Calculated properties

| Crystal | Space group | Case | Method | Remark | V defect site moment along the supercell's total magnetic moment [Bohr magnetons] |
|---|---|---|---|---|---|
| cubic Al | Fm-3m, #225 | vanadium on a lattice site | DFT (PBEsol) | it's magnetic in only some functionals | 0.00 |